With ωB97M-V/C-PCM//B3LYP-D4, we obtain for the attack of HF2⁻, accompanied by NH4⁺, that cleaves the Sn–O bond of Sn(OH)3-OSn(OH)3 (a molecular model of SnO2) in water (3 extra explicit H2O, [preassociated etchant] = 1 M, via initial coordination of the entering group to the metal) (remark: this method missed its lab check; includes the metal's uptake of water; the metal may hold too few waters; forms with a further bridge, which can be much lower, were left out) a ΔGRC relative to isolated reactants (T = 25 °C) of -97.2 kJ mol⁻¹, an activation free energy ΔG‡ from the isolated reactants to TS1 at 25 °C (H transfer with formation of the Sn-F bond) of -89.8 kJ mol⁻¹, a Gibbs free energy at 25 °C of intermediate Int1 (after the metal binds a new ligand other than water, before bond cleavage) referenced to the infinitely separated reactants of -141.1 kJ mol⁻¹, a ΔG of TS2 vs. separated reactants (Sn–F formation, 25 °C) of -102.2 kJ mol⁻¹, a Gibbs free energy change at 25 °C from the separated reactants to the second intermediate, with the bond intact and a new non-water ligand on the metal center of -164.3 kJ mol⁻¹ and a Gibbs free energy change from the isolated reactants to transition state 3 (tin–oxygen bond scission) at 25 °C of -115.3 kJ mol⁻¹.
With r2SCAN with semicore states, we obtain for an In atom (bonded to 5 O at 2.05 to 2.24 Å) in amorphous In-Ga-O with In:Ga = 1:2 (defect-free quenched configuration #6) (remark: such values missed their lab check, which had only other elements; a learned potential made the glass) a C_Q(¹¹⁵In) of -301 MHz.
With harmonic transition-state theory on RPBE//rev-vdW-DF2, we obtain for the reaction Si(CH3)3(N(C(CH3)(NCH3))(CH3))* → Me-amd* + Si(CH3)3* on Co(0001) (Me-amd: N,N'-dimethylacetamidinate) (remark: the reactant is unbound in this method, so this means little) a log10 of the rate constant of the forward reaction in s⁻¹ at 200 °C of 0.1, a log10 of the rate constant of the forward reaction in s⁻¹ at 300 °C of 2.3 and a log10 of the rate constant of the forward reaction in s⁻¹ at 400 °C of 3.8.
With rev-vdW-DF2, we obtain for Al(N(CH3)2)2Cp adsorbed on Al-terminated D023-ZrAl3(110) (remark: this method missed its lab check on binding energies) an adsorption free energy in the harmonic approximation at 200 °C and 10 Pa of -1.37 eV, an adsorption free energy in the harmonic approximation at 300 °C and 10 Pa of -1.03 eV and an adsorption free energy in the harmonic approximation at 400 °C and 10 Pa of -0.69 eV.
With r2SCAN+rVV10//rev-vdW-DF2, we obtain for the reaction Pt(CH3)2(cod)(g) + 6 H2(g) → Pt(s) + 5/2 C2H4(g) + 5 CH4(g) (cod: 1,5-cyclooctadiene) (remark: this method missed its lab check, putting depositions too far uphill) an E_elec(products) − E_elec(reactants) of -4.49 eV, a free energy of reaction, ΔGr, at 200 °C and a partial pressure of 1 bar for each gas of -4.92 eV, a free energy of reaction, ΔGr, at 300 °C and a partial pressure of 1 bar for each gas of -5.15 eV and a free energy of reaction, ΔGr, at 400 °C and a partial pressure of 1 bar for each gas of -5.36 eV.
Calculations on a freestanding 0.68-nm-thick (11-20)-oriented thin film of ruthenium (Ru) (space group P63/mmc, #194) (5-atomic-layer slab, ordered F adsorption on the top side at a coverage of 5 × 10¹⁴ atoms/cm², conduction along [1-100] at 300 K) with r2SCAN (remark: not checked against measurements; magnetic here, unlike the bulk, perhaps spuriously; functionals differ widely on its moments) yield a ballistic electrical conductance per unit width with a rigid -0.2 eV shift of the Fermi level of 6.27 G₀/nm, a ballistic electrical conductance per unit width with a rigid -0.1 eV shift of the Fermi level of 6.08 G₀/nm, a ballistic electrical conductance per unit width with a rigid +0.1 eV shift of the Fermi level of 5.30 G₀/nm and a ballistic electrical conductance per unit width with a rigid +0.2 eV shift of the Fermi level of 4.60 G₀/nm.
With RPBE//rev-vdW-DF2, we obtain for the reaction Ni(EtCp)2* → Ni(cyclo[C(CHCH3)CHCHCHCH])(EtCp)* + H* on Ni/Si-terminated NiSi(111) precovered with 5.2 Cl per nm² (surface cell area 1.54 nm²) (remark: the layer rearranges into a higher form than its reference, and a lower one may exist; the search may have missed a lower arrangement of the layer; the reactant is unbound in this method, so this means little) an ETS − EIS, with the adsorbed reactant as initial state of 0.84 eV.
With HISS, we obtain for a Ga dangling bond (backed by two As and one O) with an added S near the Al2O3/cation-terminated In0.5Ga0.5As(001) interface (0.4 Å into In0.5Ga0.5As from interface 1 (cation-terminated top (001) face of In0.5Ga0.5As, in contact with Al2O3)) (remark: one site in one model; a lower structure may be missing; the passivant also bonds to other atoms; the same calculation in HSE06 missed its lab check) a defect transition level (+1/-1) above EV of In0.5Ga0.5As of 0.55 eV.
With HSE06, we obtain for Al on Y's site in cubic Y2O3 (space group Ia-3) (on the Y site with 6 O neighbours at a mean 2.28 Å, net spin 0 μB at charge 0 and 1 μB at charge -1) (remark: such energies were too low in their lab check) a vertical optical ionization energy, electron to the conduction band, initial charge state -1 of 1.64 eV.
With r2SCAN+rVV10//rev-vdW-DF2, we obtain for the reaction MoCl4* + SiCl3* → MoCl3* + SiCl4* on Mo/Si-terminated tetragonal MoSi2(110) (remark: the same calculation in rev-vdW-DF2 missed its lab check) an activation energy Ea (reference: reactants adsorbed separately) of 1.04 eV.
Calculations on V_Al near the interfaces of SiO2 on polar-terminated Al0.25Ga0.75N (3.9-Å depth in Al0.25Ga0.75N relative to interface 2, (000-1) (N-polar) Al0.25Ga0.75N face adjoining SiO2, bonded to 4 N atoms) with r2SCAN (remark: one site in one model; not converged with the cell's size; the same calculation in HSE06 missed its lab check) yield an effective correlation energy U for defect charge q = -1 of -0.13 eV.
Calculations on the reaction MoO2(CH3C(O)CHC(CH2)O)(acac)* → MoO2(acac)* + CH3C(O)CHC(CH2)O* on Mo(111) (acac: acetylacetonate) with harmonic transition-state theory on RPBE//rev-vdW-DF2 yield a log10 of the rate constant of the forward reaction in s⁻¹ at 200 °C of 10.7, a log10 of the rate constant of the forward reaction in s⁻¹ at 300 °C of 11.4 and a log10 of the rate constant of the forward reaction in s⁻¹ at 400 °C of 11.9.